Task: estimate the HISS result for the (11-20) surface of PtNi2Cu3 (P3m1) (5.2 Å film).
Answer: density of states within about 0.2 eV of the Fermi level 0.201 states/eV per atom, spin polarisation near the Fermi level -10.79 % and largest spin moment on one atom 1.003 μB

Q: What does HSE06 hybrid DFT give for cryolite-type Na<sub>3</sub>ScF<sub>6</sub> (001) (thickness t = 4.1 Å)?
A: The surface energy is 0.44 J/m².

Task: estimate the HSE06 hybrid DFT result for a Ni-on-Cr substitution in A15 Cr<sub>3</sub>Ge (1 out of 24).
Answer: substitution energy -0.05 eV

Q: What does r2SCAN+D3(BJ) give for monoclinic InGa<sub>4</sub>As<sub>5</sub> (010) (Cm, #8) (thickness t = 4.1 Å) (remark: doubtful: it includes the strain energy of another functional's geometry)?
A: The surface energy is 0.65 J/m².

Q: What does DFT (PBEsol) give for orthorhombic Fe<sub>2</sub>Co<sub>4</sub>Si<sub>3</sub>Ge (Pmm2, #25)?
A: The formation energy is -0.38 eV per atom.

Q: What does optB88-vdW give for a Ge-on-O substitution (next to 2 V) in cubic HfV<sub>2</sub>O<sub>7</sub> (Pa-3, #205) (1 out of 28) (remark: doubtful: differences from other cells or methods may come from unequal k-meshes, smearings or other settings)?
A: The largest spin moment on one atom is 0.523 μB.

Task: estimate the optB88-vdW result for tetragonal RuPt<sub>2</sub> (001) (I4/mmm, #139) (thickness t = 5.8 Å) (remark: doubtful: it includes the strain energy of another functional's geometry).
Answer: surface energy 1.98 J/m²

Q: What does PET-OMat-S (machine-learned potential) give for orthorhombic Mg<sub>2</sub>Cu (010) (Fddd, #70) (thickness t = 8.9 Å)?
A: The surface energy is 0.96 J/m².